Q: What does r2SCAN+rVV10 give for the reaction N-Zr(NMe2)3* + N2H4 → N-Zr(NMe2)2(NHNH2)* + HNMe2 (co-reactant's ligand exchange; following N-H* + Zr(NMe2)4 → N-Zr(NMe2)3* + HNMe2; the grafted Zr is bonded to one NH and one NH2 of the surface) on β-Si3N4(0001) with NH2 at 6.0 × 10¹⁴ cm⁻² and NH at 6.0 × 10¹⁴ cm⁻² (simulation box cross-sectional area: 1.50 nm2) (remark: includes a rearrangement of the surface)?
A: The ZPE correction to E_ads (before reaction) is 0.04 eV.